1. ordered AlTe0.5Se0.5 (R3m): PBE+D3(BJ) second-order elastic constant C13 10.77 GPa, second-order elastic constant C33 33.57 GPa, second-order elastic constant C44 9.16 GPa
2. In5GaAsBi5 (Pmm2): PBE+D3(BJ) D_calc 8.740 g/cm³, mean nearest-neighbor separation 3.025 Å, a-axis lattice constant 4.807 Å, b 4.810 Å, lattice parameter c 14.49 Å, average of the 4 shortest interatomic distances from the As site 2.876 Å
3. BaPbZr2O6 (P4/mmm): PBE E_f -2.86 eV per atom
4. Tm3Co6Sn5 (Immm): PBE mean atomic volume 18.1 Å³/atom